tetragonal Ag1 Ir10 Ni1 [#139] by DFT-HSE06 => density of states within about 0.4 eV of the Fermi level 0.696 states/eV per atom
tetragonal Ag2 Sc1 Si2 [#139], cell parameters taken from EuAg2Si2 by DFT-r2SCAN => density of states within about 0.2 eV of the Fermi level 0.285 states/eV per atom
ε-bismuth oxide [#56], biaxially strained by +1.5% in the (100) plane by DFT-PBEsol => static dielectric constant 33.6 [experimental value: unstrained Bi2O3 (P21/c): static permittivity 18.2 (298 K, at 2 MHz)]
tetragonal Ag1 Cu1 Hg1 Se4 Sn1 [#82] by DFT-PBEsol => formation energy -0.23 eV/atom